First-principles data

DFT-PBEsol predicts that Hg2Zn (space group P-3m1) (remark: without LO-TO splitting) has a highest zone-center phonon frequency of 157 cm-1.
DFT-PBEsol gives trigonal Al2GaP3 (space group P3m1, #156) (biaxial ε_∥ = -3.6%, (0001) plane) (remark: without LO-TO splitting) a highest zone-center phonon frequency of 464 cm-1.
DFT-PBEsol predicts that monoclinic AsCd2Sb3Sn2 (space group C2, #5) (+1.5% [100] uniaxial strain) (remark: without LO-TO splitting) has a highest zone-center phonon frequency of 202 cm-1.
rVV10 gives InGa5Se5S (space group Cm) (remark: without LO-TO splitting) a highest zone-center phonon frequency of 302 cm-1.
SevenNet-0 (machine-learned potential) gives rhombohedral Al2As4Ga5Sb3 (space group R3m, #160) (biaxial ε_∥ = -1%, (10-10) plane) (remark: without LO-TO splitting) a highest zone-center phonon frequency of 330 cm-1.
DFT-r2SCAN gives BAl2N3 (space group Cc) (+2% biaxial strain in the (100) plane) (remark: without LO-TO splitting) a highest zone-center phonon frequency of 845 cm-1.
DFT (LDA) predicts that tetragonal AgCsPo (space group P4/nmm, #129) (biaxial ε_∥ = +3%, (001) plane) (remark: without LO-TO splitting) has a highest zone-center phonon frequency of 92 cm-1.
PET-OMat-S (machine-learned potential) predicts that KNaAg2C4N4 (space group P2/m) (remark: without LO-TO splitting) has a highest zone-center phonon frequency of 2184 cm-1.